Pt3Pd in P63/mmc / DFT (PBEsol) / DOS within ~0.2 eV of E_F 1.867 states/eV per atom / G_H 61.76 GPa / aggregate Young's modulus Y (VRH) 171.9 GPa / C11 409.3 GPa / C12 218.6 GPa / C13 188.8 GPa
ordered InSbSe1.5Te1.5 in C2/m, isolated sheet, 1L / DFT (LDA) / DOS within ~0.2 eV of E_F 0.467 states/eV per atom
WMoCr in P4/nmm, (100) face, 6.1 Å thin film / DFT (PBEsol) / DOS within ~0.2 eV of E_F 1.236 states/eV per atom
RuPtNi2 in I-4m2, (100) face, 5.4 Å thin film / DFT (PBEsol) / DOS within ~0.2 eV of E_F 1.690 states/eV per atom
Ti3MoRu2 in P4/mmm, (110) face, 8.7 Å thin film / DFT (r2SCAN) / DOS within ~0.2 eV of E_F 0.855 states/eV per atom
CaIrPtSi2 in P4/nmm, (100) face, 6.1 Å thin film / hybrid DFT (HSE06) / DOS within ~0.2 eV of E_F 0.391 states/eV per atom
ZrAu2Al2 in P4/nmm, (100) face, 8.1 Å thin film / DFT (r2SCAN) / DOS within ~0.2 eV of E_F 0.547 states/eV per atom
Pd4Ag in Immm, (010) surface, 7.8 Å film / DFT (r2SCAN) / DOS within ~0.2 eV of E_F 1.580 states/eV per atom